First-principles data

SevenNet-0+D3(BJ) (machine-learned potential) gives a Sn dopant on an Al site (Sn_Al) in T2-MgAl2C2 (1 in 12) a substitution energy of 2.24 eV. GGA-PBEsol predicts that a Se dopant on a N site (Se_N) (next to 6 W) in W2MoN3 (tungsten molybdenum nitride) in P-6m2, no. 187 (under +2% of biaxial strain in the (0001) plane, 1 in 12) has a substitution energy of 4.24 eV. GGA-PBEsol gives Cd substituting for Sn in AgCu2Sn in P-6m2 (1 in 8) a substitution energy of 0.46 eV. MACE-MPA-0 (machine-learned potential) predicts that a Ge dopant on a Ga site (Ge_Ga) in LiPdGa2 intermetallic in Fm-3m, no. 225 (1 in 16) has a substitution energy of 0.42 eV. PET-MAD-S 1.6 (machine-learned potential) gives Au substituting for Ag (next to 10 Ag and 2 Al) in AgAl in P2/m (1 in 16) a substitution energy of -0.31 eV. PET-OMat-S+D3(BJ) (machine-learned potential) predicts that Ge substituting for Bi in BiSbS2I2 in Pmc21 (1 in 4) has a substitution energy of 0.64 eV. SevenNet-0+D3(BJ) (machine-learned potential) gives Pb substituting for In in InGaSe2 in P-6m2 (1 in 8) a substitution energy of 0.56 eV. r²SCAN gives a Hf dopant on a La site (Hf_La) in La2Zn17 intermetallic in R-3m, no. 166 (1 in 4) a substitution energy of 1.92 eV. GGA-PBE predicts that an In dopant on a Hg site (In_Hg) (next to 4 Te) in ordered Cd0.5Hg0.5Se0.25Te0.75 in R3m, no. 160 (1 in 8) has a substitution energy of -0.23 eV. PET-MAD-S 1.6 (machine-learned potential) predicts that an Al dopant on a Ga site (Al_Ga) (site 5 of 6) in As2 Bi1 Ga3 in P1, no. 1 (1 in 12) has a substitution energy of -0.11 eV. LAK gives C substituting for N (site 3 of 6) in GaAlN2 in P1 (1 in 12) (remark: doubtful: it includes the strain energy of another functional's geometry) a substitution energy of 4.66 eV. PBE+D3 predicts that Ge substituting for Al (site 1 of 4) in Al7PAs6 in Cm (1 in 14) has a substitution energy of 1.65 eV. PET-OMat-S (machine-learned potential) gives a Ga dopant on a Zn site (Ga_Zn) in ordered Cd0.5Zn0.5S in R3m, no. 160 (1 in 7) a substitution energy of 0.87 eV. r²SCAN+D4 gives a Te dopant on a Se site (Te_Se) (next to 3 In) in ordered In0.75Ga0.25Se0.5S0.5 in R3m, no. 160 (1 in 8) (remark: doubtful: it includes the strain energy of another functional's geometry) a substitution energy of 0.70 eV. GGA-PBE gives an As dopant on a Te site (As_Te) in Cd1 Pb1 Se1 Te1 in R3m, no. 160 (under +3% of biaxial strain in the (0001) plane (on the ordered crystal's own axes), 1 in 7) (remark: doubtful: it includes the strain energy of another functional's geometry) a substitution energy of 1.13 eV. r²SCAN predicts that a Zr dopant on an Y site (Zr_Y) (site 1 of 2) in Y3InN4 (yttrium indium nitride) in R-3m, no. 166 (1 in 12) has a substitution energy of 0.22 eV.